When HfMnGa (space group P63/mmc, No. 194) is calculated with DFT-r2SCAN, the magnetization M is 0.00 μB per atom.
When Sr2EuMoO6 (space group P21/c, No. 14) is calculated with DFT-r2SCAN, the magnetization M is 0.70 μB per atom.